First-principles data

Zr2O3 (space group Pnma)
functional: r²SCAN
magnetic moment: 0.0 μ_B/atom

NiFeTa (space group Imma)
functional: r²SCAN
magnetic moment: 0.0 μ_B/atom

Ga<sub>2</sub>Eu (space group P6/mmm)
functional: r²SCAN
magnetic moment: 0.0 μ_B/atom

Mo<sub>2</sub>AmNaO<sub>8</sub> (space group I-4)
functional: r²SCAN
magnetic moment: 0.5 μ_B/atom

AlPt<sub>4</sub>Ti<sub>3</sub> (space group Pmma)
functional: r²SCAN
magnetic moment: 0.0 μ_B/atom

Sc<sub>3</sub>Y (space group P-6m2)
functional: r²SCAN
magnetic moment: 0.7 μ_B/atom

AuNi<sub>8</sub>La<sub>3</sub> (space group R3m)
functional: r²SCAN
magnetic moment: 0.0 μ_B/atom

Rb2IrBr2Cl4 (space group I4/mmm)
functional: r2SCAN+rVV10
magnetic moment: 0.1 μ_B/atom

NH<sub>4</sub>FeMo<sub>2</sub>O<sub>8</sub> (space group Pnma)
functional: r2SCAN+U
magnetic moment: 0.0 μ_B/atom

InV<sub>2</sub>Nb (space group P4/mmm)
functional: r²SCAN
magnetic moment: 0.0 μ_B/atom

PtNi<sub>2</sub>CoSc<sub>4</sub> (space group R-3m)
functional: r²SCAN
magnetic moment: 0.0 μ_B/atom

NiRh<sub>2</sub>O<sub>4</sub> (nickel rhodite) (space group I4<sub>1</sub>md)
functional: r2SCAN+U
magnetic moment: 0.0 μ_B/atom

Al<sub>3</sub>CoTi<sub>3</sub>Si<sub>2</sub> (space group P-62m)
functional: r²SCAN
magnetic moment: 0.3 μ_B/atom

Ag3RuCl8 (space group C222)
functional: r2SCAN+rVV10
magnetic moment: 0.2 μ_B/atom

Mg<sub>3</sub>Sc<sub>3</sub>Y (space group P6<sub>3</sub>/m)
functional: r²SCAN
magnetic moment: 0.0 μ_B/atom

In<sub>6</sub>TiZr<sub>5</sub> (space group Immm)
functional: r²SCAN
magnetic moment: 0.0 μ_B/atom

Na<sub>3</sub>PuO<sub>6</sub>H<sub>2</sub> (space group Fdd2)
functional: r²SCAN
magnetic moment: 0.1 μ_B/atom

RhFeCuO<sub>4</sub> (space group C222<sub>1</sub>)
functional: r2SCAN+U
magnetic moment: 0.6 μ_B/atom

Co<sub>5</sub>Sr<sub>6</sub>O<sub>15</sub> (space group C2)
functional: r2SCAN+U
magnetic moment: 0.0 μ_B/atom

YLa<sub>3</sub>Ge<sub>2</sub> (space group Immm)
functional: r²SCAN
magnetic moment: 0.0 μ_B/atom

Hf4CoAuP2 (space group Pm)
functional: r²SCAN
magnetic moment: 0.0 μ_B/atom

Mo<sub>2</sub>GdFrO<sub>8</sub> (space group P2/c)
functional: r2SCAN+U
magnetic moment: 0.0 μ_B/atom

CsAmNb2O7 (space group Pmc21)
functional: r²SCAN
magnetic moment: 0.5 μ_B/atom

ScFeRu2C (space group P4/mmm)
functional: r²SCAN
magnetic moment: 0.0 μ_B/atom